Relaxed structures from a DFT study of these cases:
- the reaction Mg* + F* + iPrOH(g) → Mg(OiPr)* + HF(g) at a top Mg atom (originally bonded to 5 F) on MgF2(110)
- the reaction Mg(OiPr)* + F* → Mg vacancy + MgF(OiPr)(g) at a top Mg atom (originally bonded to 5 F) on MgF2(110)
- the reaction Mg* + 2 F* → Mg vacancy + MgF2(g) at a top Mg atom (originally bonded to 5 F) on MgF2(110)
- the reaction Mg* + 2 F* + iPrOH(g) → Mg vacancy + MgF(OiPr)(g) + HF(g) at a top Mg atom (originally bonded to 5 F) on MgF2(110)
- the vacancy left by removing a top Mg atom (originally bonded to 5 F) and 2 F on MgF2(110)
- the etch reaction MgF2(s) + iPrOH(g) → MgF(OiPr)(g) + HF(g) of bulk MgF2 (P42/mnm)
- a top Mg atom (originally bonded to 5 F) carrying 1 OiPr (the surface has 1 F fewer) on MgF2(110)

They can include metastable forms and reference structures, such as a clean host or a free molecule. Learned potentials proposed many of the starting structures, and made any amorphous part.

A slab (C3F95H7Mg48O), relaxed in r2SCAN+rVV10 with the first 40 atoms held:
154
Lattice="13.0206 0 0 6.5103 12.1487 0 0 0 30" pbc="T T F"
F 0.002 -0.001 6
F 6.512 -0.001 6
F 6.512 3.036 6
F 13.023 3.036 6
F 6.512 6.074 6
F 13.022 6.073 6
F 6.512 9.111 6
F 13.022 9.111 6
Mg 6.51 1.518 7.135
Mg 13.02 1.518 7.135
Mg 6.51 4.555 7.135
Mg 13.02 4.555 7.135
Mg 6.51 7.592 7.135
Mg 13.02 7.592 7.135
Mg 6.51 10.629 7.135
Mg 13.02 10.629 7.135
F 2.028 1.517 7.167
F 4.482 1.518 7.162
F 8.538 1.517 7.167
F 10.992 1.518 7.162
F 4.481 4.555 7.162
F 8.538 4.554 7.167
F 10.992 4.554 7.162
F 15.048 4.555 7.167
F 4.481 7.592 7.163
F 8.538 7.591 7.167
F 10.992 7.591 7.162
F 15.048 7.592 7.167
F 8.538 10.629 7.167
F 10.992 10.629 7.162
F 15.048 10.629 7.167
F 17.503 10.629 7.162
Mg 3.255 -0.001 7.346
Mg 9.765 -0.001 7.346
Mg 3.255 3.036 7.346
Mg 9.765 3.036 7.346
Mg 3.255 6.074 7.346
Mg 9.765 6.073 7.346
Mg 9.765 9.11 7.346
Mg 16.275 9.111 7.346
F 6.5 0 8.55
F 13.011 0 8.549
F 6.503 3.036 8.549
F 6.503 6.073 8.549
F 6.501 9.11 8.55
F 13.011 9.11 8.55
F 13.013 3.035 8.554
F 13.013 6.074 8.554
F 3.269 0.007 9.257
F 9.786 0.002 9.256
F 3.276 3.039 9.265
F 9.787 3.037 9.258
F 3.276 6.07 9.265
F 9.787 6.073 9.258
F 9.786 9.107 9.256
F 16.289 9.103 9.257
Mg 6.516 0 10.533
F 1.302 1.512 10.519
Mg 3.257 1.525 10.544
F 7.819 1.511 10.503
Mg 9.774 1.518 10.531
Mg 6.528 3.035 10.529
Mg 13.04 3.039 10.542
F 7.823 4.555 10.503
Mg 9.778 4.555 10.531
F 14.331 4.555 10.506
Mg 6.528 6.075 10.528
Mg 13.04 6.071 10.542
F 7.819 7.599 10.503
Mg 9.774 7.591 10.531
F 14.323 7.598 10.518
Mg 16.278 7.585 10.544
Mg 6.516 9.109 10.533
Mg 13.026 9.112 10.53
F 7.813 10.628 10.511
Mg 9.769 10.629 10.52
F 11.727 10.63 10.543
F 14.324 10.63 10.511
Mg 16.28 10.629 10.52
F 18.237 10.628 10.542
Mg 6.516 12.146 10.53
F 5.218 1.525 10.562
F 11.732 1.525 10.565
Mg 3.269 4.555 10.551
F 5.227 4.555 10.566
F 11.735 4.555 10.565
F 5.218 7.584 10.562
F 11.732 7.584 10.565
F 3.199 3.041 11.828
F 9.751 3.037 11.805
F 9.751 6.073 11.805
F 16.22 6.068 11.828
F 9.75 9.113 11.8
F 16.273 9.122 11.794
F 9.763 12.137 11.794
F 16.261 12.145 11.8
F 6.615 3.017 12.506
F 13.111 3.058 12.537
F 6.615 6.092 12.507
F 13.11 6.051 12.536
F 6.553 9.113 12.518
F 13.044 9.121 12.513
F 6.533 12.137 12.513
F 13.064 12.145 12.518
Mg 9.774 -0.001 13.71
Mg 9.802 3.038 13.716
F 4.569 4.555 13.659
Mg 9.802 6.072 13.716
Mg 9.773 9.11 13.709
Mg 16.29 9.116 13.698
Mg 9.78 12.142 13.698
F 4.507 1.498 13.849
F 11.014 1.504 13.838
Mg 3.289 3.044 13.758
F 11.029 4.555 13.849
Mg 3.289 6.066 13.758
F 4.507 7.612 13.849
F 11.014 7.605 13.837
F 2.035 1.491 13.879
Mg 6.529 1.519 13.925
Mg 13.037 1.512 13.911
Mg 6.544 4.555 13.884
Mg 6.529 7.59 13.925
Mg 13.036 7.597 13.912
F 15.055 7.618 13.879
Mg 6.525 10.628 13.933
F 8.553 10.626 13.919
F 11.008 10.625 13.887
Mg 13.035 10.63 13.933
F 15.064 10.632 13.921
F 17.518 10.633 13.888
F 8.564 1.528 13.957
F 8.572 4.555 13.958
Mg 13.082 4.555 13.978
F 8.564 7.582 13.956
O 15.144 4.555 14.424
F 0.006 0.003 15.068
F 6.512 0.003 15.071
F 12.907 3.003 15.091
F 6.444 3.052 15.055
F 6.444 6.058 15.055
F 12.906 6.106 15.091
F 6.511 9.106 15.071
F 13.027 9.106 15.068
C 15.291 4.555 15.886
H 4.038 3.259 15.973
H 4.04 5.848 15.974
H 2.438 2.405 16.06
H 15.463 6.705 16.058
C 2.999 3.3 16.34
H 14.29 4.556 16.316
C 16.022 5.81 16.34
H 3.085 3.283 17.427
H 16.107 5.828 17.427

A slab (C3F95H7Mg48O), relaxed in r2SCAN+rVV10 with the first 40 atoms held:
154
Lattice="13.0206 0 0 6.5103 12.1487 0 0 0 30" pbc="T T F"
F 0.002 -0.001 6
F 6.512 -0.001 6
F 6.512 3.036 6
F 13.023 3.036 6
F 6.512 6.074 6
F 13.022 6.073 6
F 6.512 9.111 6
F 13.022 9.111 6
Mg 6.51 1.518 7.135
Mg 13.02 1.518 7.135
Mg 6.51 4.555 7.135
Mg 13.02 4.555 7.135
Mg 6.51 7.592 7.135
Mg 13.02 7.592 7.135
Mg 6.51 10.629 7.135
Mg 13.02 10.629 7.135
F 2.028 1.517 7.167
F 4.482 1.518 7.162
F 8.538 1.517 7.167
F 10.992 1.518 7.162
F 4.481 4.555 7.162
F 8.538 4.554 7.167
F 10.992 4.554 7.162
F 15.048 4.555 7.167
F 4.481 7.592 7.163
F 8.538 7.591 7.167
F 10.992 7.591 7.162
F 15.048 7.592 7.167
F 8.538 10.629 7.167
F 10.992 10.629 7.162
F 15.048 10.629 7.167
F 17.503 10.629 7.162
Mg 3.255 -0.001 7.346
Mg 9.765 -0.001 7.346
Mg 3.255 3.036 7.346
Mg 9.765 3.036 7.346
Mg 3.255 6.074 7.346
Mg 9.765 6.073 7.346
Mg 9.765 9.11 7.346
Mg 16.275 9.111 7.346
F 6.5 -0.001 8.548
F 6.501 3.037 8.547
F 6.495 6.073 8.548
F 6.497 9.112 8.548
F 13.01 3.038 8.559
F 13.005 6.072 8.551
F 13.008 9.111 8.55
F 19.52 12.146 8.555
F 3.286 0 9.262
F 9.799 0 9.259
F 3.285 3.035 9.264
F 9.797 3.037 9.257
F 3.276 6.063 9.256
F 9.797 6.074 9.258
F 9.788 9.114 9.259
F 16.307 9.115 9.255
Mg 0.03 0.004 10.545
F 1.318 1.519 10.488
Mg 3.274 1.518 10.544
F 7.827 1.517 10.49
Mg 9.783 1.519 10.533
Mg 6.535 3.037 10.525
Mg 3.26 4.547 10.545
F 7.822 4.564 10.49
Mg 9.777 4.557 10.529
F 14.326 4.562 10.514
Mg 6.518 6.073 10.529
Mg 13.028 6.074 10.533
F 7.818 7.59 10.498
Mg 9.772 7.595 10.53
F 14.324 7.59 10.5
Mg 16.28 7.59 10.516
Mg 6.523 9.109 10.525
Mg 13.033 9.113 10.534
F 7.819 10.622 10.5
Mg 9.773 10.632 10.536
F 14.333 10.624 10.492
Mg 16.29 10.631 10.535
Mg 13.044 12.147 10.527
F 5.231 1.518 10.57
F 11.743 1.518 10.585
Mg 13.049 3.032 10.554
F 5.221 4.546 10.57
F 11.737 4.543 10.584
F 5.219 7.593 10.552
F 11.729 7.596 10.559
F 11.731 10.635 10.568
F 18.25 10.638 10.585
F 9.744 0.004 11.804
F 3.182 3.026 11.826
F 9.737 3.042 11.799
F 9.748 6.078 11.804
F 16.261 6.083 11.792
F 9.746 9.11 11.808
F 16.238 9.1 11.791
F 9.702 12.146 11.815
F 0.164 0.029 12.54
F 6.642 3.052 12.5
F 6.574 6.08 12.512
F 13.061 6.081 12.519
F 6.585 9.098 12.507
F 13.087 9.113 12.52
F 13.137 12.127 12.504
F 13.165 3.006 12.558
F 4.573 1.52 13.625
Mg 3.307 0.008 13.73
Mg 9.844 0.004 13.716
Mg 9.796 3.04 13.707
Mg 3.278 6.074 13.697
Mg 9.785 6.078 13.714
Mg 9.775 9.115 13.72
Mg 16.274 9.105 13.699
F 17.532 10.585 13.745
F 11.044 1.551 13.8
Mg 3.278 3.022 13.755
F 4.516 4.567 13.797
F 11.021 4.567 13.83
F 11.025 10.616 13.848
Mg 6.554 1.517 13.879
Mg 6.535 4.555 13.908
Mg 13.044 4.56 13.927
F 15.067 4.576 13.923
F 4.502 7.595 13.859
Mg 6.528 7.588 13.93
F 8.559 7.589 13.945
F 11.013 7.599 13.877
Mg 13.039 7.595 13.935
F 15.067 7.586 13.932
Mg 6.527 10.615 13.891
Mg 13.055 10.637 13.932
F 8.588 1.51 13.971
Mg 13.099 1.517 14.023
F 8.569 4.555 13.963
F 8.561 10.63 13.982
F 15.093 10.651 13.98
O 2.162 1.473 14.498
F 6.444 3.026 15.042
F 19.235 12.096 15.04
F 6.433 0.022 15.052
F 12.921 3.075 15.116
F 6.487 6.064 15.063
F 13.01 6.076 15.074
F 6.497 9.115 15.059
F 13.027 9.118 15.071
H 4.158 3.018 15.777
H 3.499 0.677 15.909
C 2.656 1.401 15.885
H 2.464 3.522 16.211
C 3.231 2.748 16.305
H 7.745 12.091 16.63
C 1.618 0.928 16.878
H 13.8 1.625 16.91
H 3.538 2.715 17.35
H 2.08 0.89 17.867

A slab (C3F95H7Mg48O), relaxed in r2SCAN+rVV10 with the first 40 atoms held:
154
Lattice="13.0206 0 0 6.5103 12.1487 0 0 0 30" pbc="T T F"
F 0.002 -0.001 6
F 6.512 -0.001 6
F 6.512 3.036 6
F 13.023 3.036 6
F 6.512 6.074 6
F 13.022 6.073 6
F 6.512 9.111 6
F 13.022 9.111 6
Mg 6.51 1.518 7.135
Mg 13.02 1.518 7.135
Mg 6.51 4.555 7.135
Mg 13.02 4.555 7.135
Mg 6.51 7.592 7.135
Mg 13.02 7.592 7.135
Mg 6.51 10.629 7.135
Mg 13.02 10.629 7.135
F 2.028 1.517 7.167
F 4.482 1.518 7.162
F 8.538 1.517 7.167
F 10.992 1.518 7.162
F 4.481 4.555 7.162
F 8.538 4.554 7.167
F 10.992 4.554 7.162
F 15.048 4.555 7.167
F 4.481 7.592 7.163
F 8.538 7.591 7.167
F 10.992 7.591 7.162
F 15.048 7.592 7.167
F 8.538 10.629 7.167
F 10.992 10.629 7.162
F 15.048 10.629 7.167
F 17.503 10.629 7.162
Mg 3.255 -0.001 7.346
Mg 9.765 -0.001 7.346
Mg 3.255 3.036 7.346
Mg 9.765 3.036 7.346
Mg 3.255 6.074 7.346
Mg 9.765 6.073 7.346
Mg 9.765 9.11 7.346
Mg 16.275 9.111 7.346
F 6.5 -0.001 8.548
F 6.501 3.037 8.547
F 6.496 6.073 8.549
F 6.497 9.111 8.548
F 13.01 3.038 8.559
F 13.005 6.072 8.552
F 13.008 9.111 8.55
F 19.52 12.146 8.556
F 3.285 0 9.262
F 9.799 0 9.259
F 3.284 3.036 9.263
F 9.797 3.036 9.257
F 3.276 6.064 9.256
F 9.797 6.074 9.258
F 9.788 9.114 9.259
F 16.306 9.115 9.255
Mg 0.03 0.004 10.545
F 1.317 1.519 10.488
Mg 3.273 1.517 10.542
F 7.827 1.517 10.49
Mg 9.783 1.519 10.533
Mg 6.535 3.037 10.525
Mg 3.26 4.547 10.545
F 7.821 4.564 10.49
Mg 9.777 4.557 10.529
F 14.325 4.561 10.514
Mg 6.518 6.073 10.529
Mg 13.027 6.074 10.534
F 7.817 7.589 10.498
Mg 9.772 7.595 10.53
F 14.323 7.59 10.501
Mg 16.28 7.59 10.516
Mg 6.522 9.108 10.526
Mg 13.033 9.112 10.534
F 7.819 10.622 10.5
Mg 9.773 10.631 10.536
F 14.333 10.624 10.493
Mg 16.289 10.631 10.535
Mg 13.044 12.146 10.527
F 5.231 1.518 10.57
F 11.743 1.518 10.586
Mg 13.048 3.032 10.554
F 5.22 4.546 10.57
F 11.737 4.543 10.584
F 5.219 7.593 10.552
F 11.729 7.596 10.56
F 11.732 10.635 10.568
F 18.25 10.638 10.585
F 9.744 0.004 11.805
F 3.182 3.025 11.824
F 9.735 3.042 11.8
F 9.748 6.077 11.804
F 16.26 6.083 11.792
F 9.745 9.11 11.809
F 16.238 9.1 11.791
F 9.703 12.146 11.814
F 0.164 0.028 12.539
F 6.642 3.052 12.5
F 6.574 6.08 12.512
F 13.059 6.08 12.519
F 6.585 9.098 12.507
F 13.086 9.113 12.52
F 13.136 12.128 12.505
F 13.164 3.005 12.56
F 4.572 1.523 13.624
Mg 3.308 0.007 13.728
Mg 9.844 0.004 13.717
Mg 9.794 3.04 13.708
Mg 3.276 6.073 13.697
Mg 9.785 6.077 13.714
Mg 9.774 9.115 13.72
Mg 16.273 9.106 13.698
F 17.531 10.586 13.745
F 11.042 1.552 13.802
Mg 3.278 3.022 13.751
F 4.515 4.566 13.796
F 11.021 4.565 13.833
F 11.025 10.615 13.846
Mg 6.553 1.518 13.881
Mg 6.534 4.555 13.909
Mg 13.044 4.559 13.929
F 15.066 4.575 13.921
F 4.5 7.596 13.86
Mg 6.527 7.589 13.931
F 8.558 7.589 13.946
F 11.012 7.599 13.878
Mg 13.039 7.595 13.934
F 15.066 7.586 13.932
Mg 6.526 10.616 13.89
Mg 13.055 10.637 13.931
F 8.587 1.509 13.973
Mg 13.099 1.517 14.024
F 8.568 4.555 13.964
F 8.561 10.63 13.981
F 15.092 10.652 13.981
O 2.164 1.471 14.496
F 6.44 3.027 15.043
F 19.233 12.097 15.039
F 6.429 0.022 15.052
F 12.926 3.074 15.119
F 6.485 6.064 15.063
F 13.011 6.075 15.074
F 6.497 9.116 15.059
F 13.027 9.118 15.07
H 4.08 3.094 15.796
H 3.539 0.723 15.894
C 2.66 1.403 15.881
H 2.367 3.507 16.242
C 3.169 2.769 16.323
H 7.817 12.016 16.593
C 1.646 0.863 16.865
H 13.798 1.519 16.915
H 3.484 2.731 17.366
H 2.112 0.821 17.851

A slab (C3F95H7Mg48O), relaxed in r2SCAN+rVV10 with the first 40 atoms held:
154
Lattice="13.0206 0 0 6.5103 12.1487 0 0 0 30" pbc="T T F"
F 0.002 -0.001 6
F 6.512 -0.001 6
F 6.512 3.036 6
F 13.023 3.036 6
F 6.512 6.074 6
F 13.022 6.073 6
F 6.512 9.111 6
F 13.022 9.111 6
Mg 6.51 1.518 7.135
Mg 13.02 1.518 7.135
Mg 6.51 4.555 7.135
Mg 13.02 4.555 7.135
Mg 6.51 7.592 7.135
Mg 13.02 7.592 7.135
Mg 6.51 10.629 7.135
Mg 13.02 10.629 7.135
F 2.028 1.517 7.167
F 4.482 1.518 7.162
F 8.538 1.517 7.167
F 10.992 1.518 7.162
F 4.481 4.555 7.162
F 8.538 4.554 7.167
F 10.992 4.554 7.162
F 15.048 4.555 7.167
F 4.481 7.592 7.163
F 8.538 7.591 7.167
F 10.992 7.591 7.162
F 15.048 7.592 7.167
F 8.538 10.629 7.167
F 10.992 10.629 7.162
F 15.048 10.629 7.167
F 17.503 10.629 7.162
Mg 3.255 -0.001 7.346
Mg 9.765 -0.001 7.346
Mg 3.255 3.036 7.346
Mg 9.765 3.036 7.346
Mg 3.255 6.074 7.346
Mg 9.765 6.073 7.346
Mg 9.765 9.11 7.346
Mg 16.275 9.111 7.346
F 6.501 3.037 8.547
F 6.496 6.074 8.549
F 6.497 9.111 8.548
F 13.01 12.147 8.548
F 13.01 3.039 8.559
F 13.005 6.072 8.552
F 13.008 9.111 8.55
F 19.52 12.146 8.555
F 3.285 0 9.261
F 9.799 0 9.259
F 3.284 3.035 9.263
F 9.796 3.037 9.257
F 3.275 6.064 9.256
F 9.797 6.074 9.258
F 9.788 9.113 9.259
F 16.306 9.116 9.254
Mg 0.03 0.004 10.545
F 1.317 1.519 10.487
Mg 3.273 1.517 10.541
F 7.826 1.517 10.49
Mg 9.783 1.519 10.533
Mg 6.535 3.037 10.525
Mg 3.26 4.547 10.543
F 7.821 4.564 10.49
Mg 9.777 4.557 10.529
F 14.325 4.562 10.513
Mg 6.518 6.073 10.529
Mg 13.028 6.074 10.534
F 7.817 7.589 10.498
Mg 9.771 7.595 10.53
F 14.324 7.59 10.501
Mg 16.28 7.591 10.516
Mg 6.522 9.108 10.525
Mg 13.033 9.113 10.534
F 7.819 10.622 10.5
Mg 9.772 10.631 10.536
F 14.333 10.625 10.493
Mg 16.289 10.632 10.536
Mg 13.043 12.147 10.528
F 5.23 1.518 10.568
F 11.742 1.518 10.584
Mg 13.048 3.032 10.554
F 5.22 4.546 10.569
F 11.737 4.543 10.584
F 5.218 7.593 10.551
F 11.729 7.596 10.56
F 11.731 10.635 10.567
F 18.25 10.638 10.584
F 9.744 0.004 11.805
F 3.182 3.025 11.822
F 9.736 3.042 11.799
F 9.747 6.077 11.804
F 16.261 6.083 11.791
F 9.746 9.11 11.808
F 16.238 9.101 11.791
F 9.704 12.146 11.813
F 0.163 0.028 12.539
F 6.64 3.052 12.5
F 6.572 6.079 12.511
F 13.059 6.08 12.519
F 6.584 9.098 12.506
F 13.085 9.114 12.519
F 13.134 12.129 12.505
F 13.163 3.006 12.558
F 4.571 1.524 13.625
Mg 3.308 0.007 13.728
Mg 9.844 0.004 13.718
Mg 3.274 3.022 13.749
Mg 9.793 3.04 13.708
Mg 3.275 6.073 13.697
Mg 9.784 6.077 13.714
Mg 9.773 9.115 13.72
Mg 16.274 9.105 13.699
F 17.531 10.585 13.744
F 11.043 1.552 13.8
F 4.513 4.566 13.797
F 11.021 4.566 13.832
F 11.023 10.615 13.847
Mg 6.55 1.518 13.884
Mg 6.532 4.554 13.91
Mg 13.043 4.559 13.93
F 15.065 4.575 13.92
F 4.5 7.595 13.859
Mg 6.526 7.589 13.93
F 8.557 7.589 13.943
F 11.012 7.599 13.876
Mg 13.037 7.595 13.934
F 15.065 7.585 13.931
Mg 6.525 10.617 13.89
Mg 13.054 10.637 13.932
F 8.586 1.51 13.972
Mg 13.099 1.518 14.024
F 8.567 4.555 13.963
F 8.56 10.631 13.979
F 15.092 10.652 13.981
O 2.162 1.471 14.493
F 6.44 3.027 15.044
F 19.232 12.098 15.04
F 6.429 0.022 15.052
F 12.926 3.073 15.119
F 6.486 6.065 15.063
F 13.009 6.075 15.074
F 6.498 9.116 15.058
F 13.026 9.117 15.07
H 4.04 3.13 15.807
H 3.556 0.746 15.884
C 2.661 1.405 15.878
C 3.137 2.779 16.331
H 2.318 3.498 16.256
H 7.86 11.976 16.58
C 1.661 0.831 16.857
H 13.794 1.462 16.913
H 3.454 2.737 17.373
H 2.127 0.794 17.843

A molecule (C3FH7MgO), relaxed in r2SCAN+rVV10:
13
C3FH7MgO
Mg -2.06 1.952 0.082
F -3.207 3.228 0.42
O -0.923 0.666 -0.285
C 0.037 -0.33 -0.442
C -0.097 -1.373 0.659
C 1.433 0.278 -0.461
H -0.13 -0.832 -1.409
H 0.085 -0.911 1.633
H -1.103 -1.796 0.662
H 0.618 -2.188 0.525
H 1.637 0.768 0.495
H 2.197 -0.485 -0.626
H 1.512 1.023 -1.254
